Task: estimate the PBEsol ΔSCF on r2SCAN+rVV10 geometries result for a surface Si atom (bonded to 3 Si, and to F of the adsorbate; 0.3 Å below the adsorbate-free surface's top heavy atom; one of 2 alike) beside reacted F2 (split into 2 × F (on Si)) on bare Si(100), with buckled dimers (p(2×2)) (coverage 0.85 per nm²) (remark: other products may be lower).
Answer: Si 2p3/2 XPS binding energy referred to the vacuum level of the surface before adsorption and calibrated to a single measured peak 105.25 eV and Si 2p3/2 binding energy shift relative to the substrate peak 0.91 eV